{"formula": "Mo2MgSi2", "sg": "No. 127", "xc": "DFT-PBEsol", "bulk modulus [GPa]": 183}
{"formula": "Zn2ScGe", "sg": "No. 123", "case": "In(Ge) center, substitution level 1/8", "xc": "DFT-HSE06", "substitution energy [eV]": 0.42}